LAK run on rhombohedral ordered MnZr0.5Ti0.5O3 (R3), ε_biax = -1.5% in the (0001) plane finished: calculated bandgap energy = 1.68 eV
DFT-PBE run on tetragonal VPd3 (I4/mmm) finished: ΔH_f = -0.24 eV atom⁻¹